First-principles data

With HSE06+D3(BJ), we obtain for 1T-Sc2CCl2 in P-3m1 a volume of 17.4 Å^3/atom. With PBEsol, we obtain for Al3B2NAs4 in R3m, #160 a formation enthalpy of -0.16 eV atom⁻¹. With B3LYP, we obtain for Mg3Zn2O5 in I4/mmm (+1.8% shear strain between [001] and [100]) a calculated min. direct gap of 5.270 eV. With PBEsol, we obtain for SnNbTa in I4mm, #107 a mean density of states in a window of roughly ±0.2 eV centred on EF of 0.477 states/eV per atom, a mean Fermi velocity ⟨vF⟩ of 4.643 10⁵ m/s, a shear modulus (VRH average) of 88.42 GPa, an isotropic Young's modulus in the Voigt–Reuss–Hill (VRH) scheme of 226.5 GPa, a single-crystal elastic constant C11 of 256.9 GPa and a single-crystal elastic constant C12 of 139.2 GPa. With HSE06, we obtain for Si2GeP4 in Imma, #74 a polycrystalline longitudinal elastic wave velocity vl of 6.823 km s⁻¹, a polycrystalline transverse sound velocity of 3.332 km s⁻¹ and a Debye characteristic temperature from elastic data of 428.7 K. Calculations on Au5AgPt2 in I4/mmm, #139 (-3% [110] uniaxial strain, lateral dimensions fixed) with PBEsol (remark: without LO-TO splitting) yield a highest Γ-point phonon frequency of 193 cm-1. With r²SCAN, we obtain for MgCa2PAs in Cmc21, #36 (under biaxial strain of +0.8% in the (010) plane) a volume of 24.8 Å^3/atom. With PBEsol, we obtain for Ba2MgIn3 in Cm (+1.5% biaxial strain in the (001) plane) a mean density of states in a window of roughly ±0.2 eV centred on EF of 0.579 states/eV per atom, an energy difference ΔE with respect to the unstrained lattice of 3.159 meV/atom and a half-trace of the in-plane stress tensor (compression negative) of 1.006 GPa. Calculations on NbRhCu4 in F-43m with M06-SX yield a calculated energy band gap of 0.00 eV. With PBEsol, we obtain for Au2AsPO8 in C2, #5 a hole effective mass (harmonic mean over directions) of 2.260 m₀, a shear modulus (VRH average) of 14.77 GPa, an isotropic Young's modulus in the Voigt–Reuss–Hill (VRH) scheme of 37.60 GPa, a maximum zone-centre vibrational frequency of the computational cell of 1011 cm-1, an E_mix (ref. AuPO4 and AuAsO4, both C2/c) of 4.190 meV/atom and a VRH Poisson's ratio of 0.273. With r²SCAN+D3(BJ), we obtain for ThCaF6 in Fm-3m, #225 (remark: doubtful) a hole effective mass (harmonic mean over directions) of 1.982 m₀. Calculations on Hf3S4Te2 in C2/m, #12 (under biaxial strain of -2% in the (100) plane) with rVV10 yield a longest Hf–neighbour distance in the first coordination sphere of 2.882 Å and an εzz (z normal to the (100) plane) of 2.372 %. Calculations on monoclinic ZrO2 with PBEsol (remark: doubtful: two programs disagree under PBEsol) yield a maximum zone-centre vibrational frequency of the computational cell of 736.4 cm-1. With PBEsol, we obtain for ZnGa2SiN4 in Pmm2 a formation enthalpy of -0.67 eV atom⁻¹. Calculations on HgPdZr4 in P4/mmm, #123 with optB88-vdW yield a mean density of states in a window of roughly ±0.2 eV centred on EF of 0.836 states/eV per atom. Calculations on Ga5InP6 in R3, #146 with PBEsol (remark: without LO-TO splitting) yield a highest Γ-point phonon frequency of 379 cm-1. With SCAN, we obtain for PdCo2FeN in P4/mmm, #123 (+2.25% shear, axes [110] and [001]) a magnetic moment per atom of 1.33 μ_B/atom. With HSE06+D3(BJ), we obtain for ordered Ga0.625Al0.375Te0.125Se0.875 in P3m1, #156 (under biaxial strain of -0.75% in the (0001) plane) a lowest ω_opt(Γ) (< 0 if imaginary) of 15.04 cm-1. With MS1, we obtain for Al2Ga2N3As in Cmm2, #35 a formation enthalpy of -0.53 eV atom⁻¹. With r²SCAN, we obtain for TiRh2Ge2 in I4/mmm a formation enthalpy of -0.47 eV atom⁻¹. Calculations on TiSiO4 in Cmmm (+1.5% shear strain between [010] and [001]) with r²SCAN yield a mean distance to the closest neighbouring atom of 1.818 Å, a min. O–1NN distance of 1.799 Å and a longest O–neighbour distance in the first coordination sphere of 1.997 Å. With r²SCAN+rVV10, we obtain for AgNi3N in Pm-3m, #221 (under biaxial strain of +3% in the (001) plane) a magnetic moment per atom of 0.25 μ_B/atom. Calculations on Fr3OI in P63/mmc, #194 with PBEsol yield an average ε∞ of 4.030 and a polarization-averaged long-wavelength refractive index of 2.008. With Stillinger-Weber (force field), we obtain for ordered Hg0.25Zn0.75Se0.75Te0.25 in R3m, #160 a shear modulus (VRH average) of 25.70 GPa, an isotropic Young's modulus in the Voigt–Reuss–Hill (VRH) scheme of 68.22 GPa, a single-crystal elastic constant C11 of 117.4 GPa, a single-crystal elastic constant C12 of 54.73 GPa, a single-crystal elastic constant C13 of 41.07 GPa and a single-crystal elastic constant C33 of 91.25 GPa.